Relaxed structures from a DFT study of In on Ga's site at the Ga core of the 90° Shockley partial in GaP (F-43m)

They can include metastable forms and reference structures, such as a clean host or a free molecule. Learned potentials proposed many of the starting structures, and made any amorphous part.

The defect in the dipole's cell (Ga287InP288, charge -2), relaxed in r2SCAN:
576
Lattice="18.8726 -18.9398 0.0166 21.1277 18.9398 -0.0294 0 0 15.4207" pbc="T T T"
P 19.654 -16.175 0.039
Ga 21.855 -15.376 0.031
P 15.079 -13.009 0.027
P 21.758 -13.013 0.018
Ga 17.31 -12.218 0.023
Ga 23.954 -12.188 0.005
P 10.558 -9.858 0.027
P 17.278 -9.852 0.014
Ga 12.8 -9.051 0.007
Ga 19.509 -9.067 0.009
P 19.543 -6.703 0.003
Ga 28.376 -5.955 0.001
Ga 8.253 -5.887 0.021
Ga 15.095 -5.897 0.003
P 34.823 -3.635 0.007
P 8.161 -3.53 0.023
Ga 3.65 -2.763 0.033
Ga 17.491 -2.75 -0.003
P 17.832 -0.401 -0.004
P 36.751 -0.415 0.004
P 34.092 2.717 0.032
P 7.347 2.774 -0.005
P 13.826 2.895 -0.005
Ga 29.434 3.456 0.049
Ga 16.018 3.62 -0.002
Ga 36.313 3.566 0.017
P 22.693 5.919 -0.009
P 29.441 5.853 0.017
P 16.08 5.965 -0.001
Ga 18.287 6.732 -0.004
Ga 24.94 6.687 -0.01
Ga 31.682 6.685 0.007
P 18.294 9.086 0.002
P 24.958 9.058 -0.003
Ga 13.878 9.827 0.014
Ga 27.195 9.847 0.003
Ga 20.507 9.868 -0.002
P 13.845 12.169 0.046
P 20.459 12.228 0.003
P 27.158 12.219 -0.002
Ga 16.041 12.96 -0.001
Ga 22.675 13.013 0
P 22.562 15.374 0.002
Ga 18.116 16.156 0.004
P 3.304 -0.407 0.102
Ga 1.071 0.4 0.064
Ga 7.565 0.385 0.082
Ga 30.658 -2.894 0.18
Ga 13.379 0.599 0.235
P 31.262 -0.606 0.701
Ga 11.176 0.594 1.35
P 33.293 -0.592 1.701
P 11.777 -3.443 1.808
P 27.668 -0.461 1.795
Ga 23.42 0.401 1.839
P 10.565 2.841 1.845
P 18.433 -13.011 1.948
P 25.046 -12.983 1.919
Ga 20.65 -12.224 1.942
P 13.909 -9.866 1.941
P 20.614 -9.863 1.934
P 27.216 -9.854 1.915
Ga 16.153 -9.068 1.942
Ga 22.829 -9.068 1.929
Ga 29.439 -9.136 1.92
P 29.424 -6.807 1.919
P 16.192 -6.694 1.941
P 22.853 -6.712 1.922
P 9.446 -6.633 1.944
Ga 18.44 -5.911 1.931
Ga 25.072 -5.934 1.914
Ga 11.709 -5.826 1.885
P 25.159 -3.575 1.9
P 18.567 -3.546 1.931
Ga 33.736 -2.912 1.948
Ga 27.378 -2.821 1.903
Ga 14.126 -2.693 1.905
Ga 20.818 -2.746 1.911
P 21.147 -0.393 1.894
Ga 16.837 0.404 1.946
Ga 37.75 0.409 1.948
P 4.079 2.763 1.94
P 17.056 2.769 1.924
P 23.712 2.755 1.898
Ga 32.833 3.424 1.944
Ga 26 3.503 1.902
Ga 6.249 3.609 1.9
Ga 19.274 3.563 1.923
Ga 12.73 3.679 1.902
P 32.796 5.836 1.929
P 19.368 5.927 1.926
P 26.066 5.884 1.915
P 12.773 6.003 1.923
Ga 14.987 6.73 1.929
Ga 21.594 6.712 1.924
Ga 8.37 6.752 1.884
P 14.983 9.071 1.942
P 21.615 9.078 1.929
P 28.337 9.059 1.934
Ga 17.185 9.859 1.934
Ga 23.845 9.861 1.929
P 17.136 12.211 1.943
P 23.806 12.23 1.932
Ga 19.336 13.007 1.933
Ga 26.036 13.032 1.933
P 19.219 15.364 1.935
Ga 21.413 16.166 1.928
P 21.103 18.529 1.94
P 16.33 -16.169 1.964
Ga 18.544 -15.37 1.962
Ga 13.913 -12.255 1.952
Ga 9.439 -9.03 1.957
Ga 31.621 -6.058 2.02
P 4.816 -3.54 1.967
Ga 7.047 -2.69 1.992
P 14.639 -0.377 1.972
Ga 4.433 0.404 2.014
P 30.489 2.646 2.03
Ga 28.32 6.665 1.951
P 31.579 -3.73 2.128
P 6.707 -0.336 2.127
Ga 29.825 0.348 2.287
P 11.341 -0.351 3.557
Ga 26.614 0.348 3.727
Ga 26.113 -9.109 3.847
P 26.106 -6.774 3.845
P 12.814 -6.638 3.841
Ga 28.327 -6.088 3.845
Ga 21.766 -5.916 3.846
P 28.316 -3.774 3.818
P 21.883 -3.557 3.836
Ga 24.111 -2.769 3.826
Ga 10.758 -2.643 3.779
P 24.39 -0.413 3.804
P 36.579 -0.411 3.808
Ga 34.274 0.379 3.813
P 13.757 2.771 3.817
P 20.366 2.763 3.845
P 7.29 2.886 3.847
Ga 22.617 3.548 3.84
Ga 36.295 3.547 3.847
Ga 15.965 3.554 3.848
Ga 9.486 3.66 3.786
P 22.71 5.918 3.846
P 9.472 5.996 3.8
Ga 11.677 6.746 3.846
P 11.665 9.076 3.846
P 19.652 -16.177 3.888
Ga 21.857 -15.38 3.884
P 15.07 -13.026 3.875
P 21.747 -13.023 3.87
Ga 17.302 -12.231 3.872
Ga 23.951 -12.231 3.86
P 10.56 -9.866 3.878
P 17.277 -9.865 3.865
P 23.906 -9.88 3.855
Ga 19.506 -9.076 3.86
Ga 12.793 -9.03 3.862
P 19.541 -6.714 3.853
Ga 15.079 -5.872 3.867
Ga 8.335 -5.774 3.879
P 34.805 -3.601 3.91
P 15.179 -3.501 3.873
P 8.356 -3.359 3.883
Ga 3.62 -2.77 3.883
Ga 17.471 -2.735 3.858
P 3.278 -0.411 3.892
P 17.835 -0.387 3.902
Ga 1.048 0.398 3.883
Ga 13.551 0.392 3.893
Ga 20.092 0.405 3.853
P 27.088 2.693 3.853
P 34.051 2.736 3.856
P 16.052 5.916 3.856
P 29.431 5.856 3.902
Ga 18.264 6.707 3.855
Ga 24.958 6.693 3.851
Ga 31.681 6.674 3.862
P 18.28 9.068 3.863
P 24.983 9.075 3.853
Ga 13.881 9.816 3.879
Ga 20.494 9.859 3.858
Ga 27.224 9.886 3.862
P 13.851 12.149 3.919
P 20.445 12.22 3.863
P 27.22 12.28 3.855
Ga 16.027 12.983 3.877
Ga 22.661 13.007 3.857
P 22.538 15.367 3.858
Ga 18.096 16.173 3.856
Ga 30.435 -2.915 4.039
Ga 29.41 3.464 3.953
Ga 7.733 0.578 4.104
P 29.862 -0.616 4.485
Ga 9.95 0.575 5.173
P 27.809 -0.62 5.493
Ga 27.333 -2.93 5.74
P 10.53 2.821 5.694
Ga 8.375 6.728 5.741
P 16.302 -16.174 5.809
Ga 18.525 -15.383 5.809
P 18.42 -13.02 5.802
P 25.042 -12.987 5.8
Ga 13.95 -12.217 5.803
Ga 20.638 -12.234 5.797
P 20.601 -9.872 5.79
P 27.216 -9.871 5.772
P 13.93 -9.845 5.784
Ga 16.168 -9.06 5.791
Ga 22.814 -9.08 5.779
Ga 29.432 -9.124 5.789
Ga 9.442 -9.035 5.807
P 29.411 -6.798 5.793
P 16.205 -6.694 5.781
P 22.832 -6.726 5.776
P 9.448 -6.637 5.803
Ga 25.048 -5.961 5.772
Ga 31.604 -6.014 5.849
Ga 18.448 -5.913 5.781
Ga 11.706 -5.821 5.785
P 4.797 -3.561 5.797
P 18.576 -3.553 5.772
P 25.113 -3.611 5.76
P 11.762 -3.429 5.784
Ga 20.822 -2.754 5.769
Ga 33.675 -2.801 5.827
Ga 7.014 -2.7 5.79
Ga 14.087 -2.675 5.823
P 21.155 -0.403 5.771
P 33.374 -0.444 5.795
Ga 4.291 0.395 5.835
Ga 16.705 0.409 5.827
Ga 23.392 0.4 5.763
Ga 37.672 0.397 5.77
P 4.069 2.763 5.798
P 17.039 2.764 5.779
P 23.708 2.754 5.774
Ga 19.269 3.549 5.771
Ga 25.994 3.507 5.786
Ga 32.914 3.543 5.811
Ga 6.249 3.607 5.796
Ga 12.733 3.581 5.75
P 12.758 5.936 5.761
P 19.366 5.916 5.778
P 26.065 5.887 5.786
P 32.848 5.914 5.788
Ga 14.967 6.706 5.786
Ga 21.593 6.703 5.774
Ga 28.319 6.671 5.826
P 14.974 9.055 5.805
P 21.614 9.069 5.78
P 28.338 9.063 5.797
Ga 17.175 9.857 5.791
Ga 23.843 9.852 5.779
P 17.128 12.214 5.805
P 23.801 12.219 5.779
Ga 19.326 13.018 5.789
Ga 26.028 13.018 5.776
P 19.205 15.381 5.792
Ga 21.403 16.176 5.784
P 21.075 18.538 5.771
P 31.545 -3.681 5.925
P 6.481 -0.383 5.859
P 14.416 -0.324 5.937
P 30.697 2.694 5.855
Ga 31.18 0.369 6.142
P 9.788 -0.384 7.371
Ga 10.398 -2.678 7.621
P 24.527 -0.423 7.628
Ga 26.881 0.289 7.635
Ga 9.504 3.625 7.64
P 19.64 -16.179 7.738
Ga 21.843 -15.383 7.734
P 15.082 -13.004 7.736
P 21.744 -13.023 7.725
Ga 17.31 -12.218 7.732
Ga 23.938 -12.202 7.712
P 10.562 -9.858 7.737
P 17.277 -9.851 7.725
P 23.903 -9.86 7.709
Ga 12.807 -9.056 7.713
Ga 19.506 -9.07 7.72
Ga 26.116 -9.099 7.696
P 26.111 -6.764 7.7
P 12.846 -6.682 7.685
P 19.536 -6.707 7.715
Ga 28.32 -6.024 7.713
Ga 8.261 -5.884 7.731
Ga 15.102 -5.898 7.712
Ga 21.764 -5.918 7.708
P 28.335 -3.71 7.701
P 21.879 -3.556 7.7
P 8.17 -3.523 7.728
P 15.23 -3.538 7.705
Ga 3.645 -2.761 7.734
Ga 17.501 -2.752 7.706
Ga 24.11 -2.76 7.692
P 17.854 -0.405 7.7
P 36.653 -0.399 7.735
Ga 1.04 0.396 7.74
Ga 20.084 0.403 7.687
P 27.16 2.669 7.68
P 7.34 2.776 7.704
P 20.355 2.761 7.701
P 34.084 2.759 7.736
P 13.83 2.898 7.701
Ga 16.021 3.62 7.706
Ga 22.605 3.55 7.699
Ga 36.308 3.568 7.718
P 29.459 5.818 7.744
P 22.698 5.916 7.705
P 9.468 5.966 7.664
P 16.081 5.962 7.713
Ga 11.678 6.717 7.687
Ga 18.286 6.733 7.705
Ga 24.944 6.686 7.71
Ga 31.688 6.685 7.722
P 11.666 9.053 7.693
P 18.294 9.087 7.713
P 24.962 9.058 7.71
Ga 13.869 9.838 7.729
Ga 27.199 9.849 7.723
Ga 20.505 9.872 7.707
P 20.456 12.232 7.71
P 27.164 12.223 7.711
Ga 16.01 13.006 7.728
Ga 22.672 13.017 7.707
P 22.557 15.377 7.704
Ga 18.081 16.178 7.722
P 34.776 -3.575 7.76
Ga 30.48 -2.812 7.837
P 3.281 -0.407 7.779
Ga 7.589 0.393 7.76
Ga 34.392 0.394 7.75
Ga 29.483 3.397 7.776
P 13.827 12.184 7.762
Ga 13.416 0.598 7.918
P 30.089 -0.529 7.965
Ga 11.192 0.579 8.957
P 11.779 -3.463 9.484
P 10.567 2.814 9.546
P 25.043 -12.98 9.625
P 20.605 -9.872 9.646
P 27.218 -9.858 9.62
Ga 22.816 -9.083 9.642
Ga 29.441 -9.129 9.634
P 29.421 -6.803 9.631
P 22.83 -6.733 9.637
Ga 25.043 -5.966 9.628
Ga 18.444 -5.905 9.646
Ga 11.711 -5.839 9.578
P 25.108 -3.625 9.619
P 18.568 -3.542 9.648
Ga 27.297 -2.832 9.602
Ga 14.124 -2.693 9.61
Ga 20.818 -2.746 9.63
P 27.763 -0.569 9.582
P 21.143 -0.395 9.617
Ga 16.855 0.403 9.645
Ga 23.417 0.387 9.562
Ga 37.76 0.416 9.637
P 23.724 2.746 9.613
P 4.072 2.762 9.643
P 17.058 2.768 9.632
Ga 26.024 3.489 9.609
Ga 6.241 3.615 9.608
Ga 19.274 3.561 9.63
Ga 12.726 3.671 9.609
P 19.37 5.924 9.632
P 26.073 5.875 9.627
P 32.844 5.906 9.649
P 12.769 5.999 9.632
Ga 8.371 6.748 9.584
Ga 14.982 6.732 9.639
Ga 21.593 6.714 9.631
P 28.343 9.044 9.648
P 21.616 9.079 9.635
Ga 17.182 9.865 9.639
Ga 23.844 9.865 9.635
P 17.134 12.218 9.643
P 23.806 12.233 9.636
Ga 19.333 13.014 9.638
Ga 26.035 13.035 9.64
P 19.219 15.372 9.634
Ga 21.414 16.17 9.63
P 21.112 18.532 9.634
P 16.327 -16.162 9.672
Ga 18.54 -15.372 9.668
P 18.431 -13.012 9.659
Ga 13.948 -12.215 9.667
Ga 20.646 -12.23 9.653
P 13.926 -9.838 9.654
Ga 16.166 -9.051 9.655
Ga 9.44 -9.035 9.668
P 16.198 -6.682 9.655
P 9.447 -6.638 9.654
Ga 31.595 -5.967 9.707
P 4.814 -3.54 9.669
Ga 33.673 -2.77 9.695
Ga 7.046 -2.699 9.693
P 14.664 -0.377 9.664
P 33.337 -0.418 9.718
Ga 4.416 0.402 9.689
P 30.69 2.662 9.735
Ga 32.92 3.528 9.675
Ga 28.334 6.641 9.666
P 14.98 9.076 9.65
P 31.525 -3.622 9.77
P 6.685 -0.347 9.78
Ga 31.011 0.294 9.903
P 11.42 -0.434 11.116
Ga 26.629 0.315 11.378
P 28.314 -3.77 11.514
Ga 24.109 -2.77 11.542
Ga 10.773 -2.686 11.463
P 24.392 -0.42 11.528
Ga 34.503 0.421 11.54
P 27.118 2.665 11.546
P 13.757 2.772 11.525
Ga 22.613 3.549 11.538
Ga 9.485 3.664 11.486
P 9.47 6.003 11.502
Ga 24.953 6.7 11.548
P 19.652 -16.175 11.597
Ga 21.857 -15.382 11.594
P 15.094 -12.999 11.592
P 21.75 -13.024 11.581
Ga 17.32 -12.215 11.588
Ga 23.954 -12.232 11.571
P 10.561 -9.864 11.593
P 17.285 -9.852 11.579
P 23.909 -9.881 11.567
Ga 19.512 -9.07 11.575
Ga 26.117 -9.111 11.555
Ga 12.794 -9.023 11.575
P 26.112 -6.777 11.555
P 19.543 -6.709 11.57
P 12.81 -6.631 11.551
Ga 28.33 -6.075 11.559
Ga 15.075 -5.867 11.579
Ga 21.767 -5.916 11.563
Ga 8.333 -5.774 11.586
P 21.881 -3.558 11.559
P 34.821 -3.589 11.583
P 15.172 -3.495 11.585
P 8.356 -3.357 11.587
Ga 3.626 -2.768 11.588
Ga 17.466 -2.732 11.571
P 3.298 -0.408 11.591
P 17.824 -0.384 11.619
P 36.732 -0.395 11.575
Ga 1.07 0.402 11.578
Ga 13.571 0.389 11.579
Ga 20.081 0.405 11.568
P 20.362 2.764 11.554
P 34.111 2.77 11.594
P 7.283 2.89 11.553
Ga 29.468 3.369 11.64
Ga 15.964 3.555 11.553
Ga 36.33 3.578 11.576
P 29.455 5.799 11.605
P 16.053 5.918 11.562
P 22.707 5.92 11.552
Ga 18.265 6.705 11.558
Ga 31.687 6.676 11.577
Ga 11.678 6.753 11.556
P 11.667 9.086 11.559
P 18.283 9.065 11.562
P 24.981 9.08 11.557
Ga 13.877 9.846 11.575
Ga 20.495 9.859 11.562
Ga 27.224 9.887 11.565
P 13.845 12.187 11.594
P 20.449 12.221 11.564
P 27.218 12.281 11.561
Ga 16.032 12.997 11.572
Ga 22.664 13.009 11.562
P 22.544 15.369 11.56
Ga 18.118 16.178 11.565
Ga 30.431 -2.89 11.732
Ga 7.643 0.564 11.752
P 29.991 -0.581 12.148
In 9.966 0.521 12.884
P 27.875 -0.576 13.153
Ga 27.377 -2.876 13.424
P 10.554 2.924 13.421
Ga 25.988 3.525 13.44
P 16.329 -16.166 13.537
Ga 18.544 -15.373 13.529
P 18.434 -13.011 13.518
P 25.047 -12.985 13.512
Ga 13.952 -12.213 13.514
Ga 20.651 -12.226 13.511
P 20.613 -9.864 13.503
P 27.224 -9.862 13.483
P 13.928 -9.838 13.499
Ga 16.167 -9.056 13.503
Ga 22.827 -9.07 13.492
Ga 29.438 -9.11 13.505
Ga 9.439 -9.033 13.515
P 29.43 -6.778 13.504
P 16.202 -6.69 13.494
P 22.851 -6.715 13.489
P 9.444 -6.635 13.514
Ga 18.446 -5.91 13.494
Ga 25.07 -5.946 13.48
Ga 11.701 -5.817 13.498
P 4.796 -3.559 13.508
P 25.155 -3.594 13.472
P 18.571 -3.55 13.488
P 11.75 -3.423 13.504
Ga 20.818 -2.752 13.483
Ga 33.733 -2.809 13.506
Ga 7.014 -2.7 13.501
Ga 14.075 -2.671 13.535
P 21.143 -0.4 13.489
P 33.501 -0.442 13.453
Ga 16.682 0.412 13.541
Ga 23.377 0.408 13.455
Ga 37.8 0.414 13.496
P 4.069 2.762 13.511
P 17.032 2.766 13.489
P 23.704 2.761 13.471
Ga 32.94 3.536 13.53
Ga 6.249 3.606 13.508
Ga 12.761 3.615 13.462
Ga 19.263 3.551 13.478
P 19.363 5.918 13.486
P 26.06 5.899 13.479
P 32.85 5.909 13.506
P 12.774 5.961 13.47
Ga 8.379 6.735 13.451
Ga 14.978 6.726 13.489
Ga 21.59 6.705 13.479
Ga 28.319 6.666 13.501
P 14.98 9.073 13.5
P 21.612 9.07 13.488
P 28.337 9.06 13.496
Ga 17.187 9.852 13.49
Ga 23.841 9.853 13.486
P 17.144 12.203 13.49
P 23.799 12.22 13.488
Ga 19.341 13.011 13.494
Ga 26.026 13.02 13.484
P 19.23 15.371 13.493
Ga 21.426 16.173 13.495
P 21.164 18.541 13.499
Ga 31.631 -6.013 13.552
P 31.594 -3.677 13.601
P 6.472 -0.383 13.579
Ga 4.284 0.391 13.558
P 30.715 2.664 13.612
P 14.383 -0.319 13.653
Ga 31.308 0.344 13.854
P 9.767 -0.424 15.245
Ga 26.861 0.374 15.204
P 24.538 -0.405 15.315
P 23.925 -9.839 15.421
Ga 26.141 -9.067 15.408
P 12.837 -6.672 15.405
P 26.158 -6.716 15.411
Ga 21.773 -5.911 15.416
P 28.435 -3.593 15.404
P 15.222 -3.536 15.416
P 21.896 -3.548 15.408
Ga 24.132 -2.751 15.387
Ga 10.394 -2.702 15.371
Ga 20.065 0.409 15.398
Ga 34.536 0.367 15.363
P 27.125 2.724 15.36
P 20.349 2.765 15.409
Ga 22.599 3.556 15.397
Ga 9.501 3.653 15.365
P 9.465 5.988 15.384
Ga 11.682 6.721 15.398
P 11.672 9.055 15.403
